Al(Me-amd)(C2H5) adsorbed on Al-terminated RuAl(100), Me-amd: N,N'-dimethylacetamidinate by rev-vdW-DF2 → length of the longest C-N bond within the adsorbed species 1.57 Å
SiH3OCH(CH2N(CH3)2)(CH3) adsorbed on Ni/Si-terminated NiSi(010) (axes b < a < c) by rev-vdW-DF2 → length of the longest C-N bond within the adsorbed species 1.51 Å, C-O bond length of the adsorbed species 1.47 Å, O-Si bond length of the adsorbed species 1.80 Å, length of the longest Si-H bond within the adsorbed species 1.75 Å
Ni(CH3NC(CH3)NCH2)(Me-amd) adsorbed on Ni-terminated δ-Ni2Si(100) (axes b < a < c), Me-amd: N,N'-dimethylacetamidinate by rev-vdW-DF2 → length of the longest C-N bond within the adsorbed species 1.47 Å, maximum C-C bond length within the adsorbate 1.52 Å
Co(CH3CH(CH3)NCHCNCH(CH3)CH3)(iPr-dad) adsorbed on Si-terminated CoSi2(111), iPr-dad: 1,4-diisopropyl-1,4-diazabutadiene by rev-vdW-DF2 (remark: close to its periodic image, so may depend on the cell's size) → length of the longest C-N bond within the adsorbed species 1.50 Å, length of the longest Co-C bond within the adsorbed species 2.09 Å, Co-N bond length of the adsorbed species 2.05 Å